Computed values

With r²SCAN, we obtain for Sb5AlAs6 (#115) (at a pressure of 6 GPa) an electronic DOS in a window of about ±0.4 eV centered on the Fermi energy of 0.354 states/eV per atom.
With GGA-PBEsol, we obtain for MnFe2Ga (I4/mmm) an electronic DOS in a window of about ±0.4 eV centered on the Fermi energy of 0.839 states/eV per atom and a highest spin moment of any atom of 2.271 μ_B.